decomposition of surface-bound CH<sub>3</sub>CH<sub>2</sub>OH to surface-bound CH<sub>2</sub>CH<sub>2</sub>OH and hydrogen adatom on Rh(111) | rev-vdW-DF2 (remark: this method missed its lab check) | intrinsic activation energy of the surface step, from the adsorbed reactant: 0.64 eV | E<sub>TS</sub> relative to the gas-phase reactant: -0.12 eV